DFT results

Q: What does DFT-LDA give for dhcp Al (P6<sub>3</sub>/mmc)?
A: The density of states within about 0.2 eV of the Fermi level is 0.415 states/eV per atom and the mean Fermi velocity is 13.05 10⁵ m/s.

Task: estimate the r²SCAN result for the (100) facet of Ga<sub>6</sub>P<sub>3</sub>Sb<sub>2</sub>As (C2) (18.4 Å thick film).
Answer: ionization energy 5.0 eV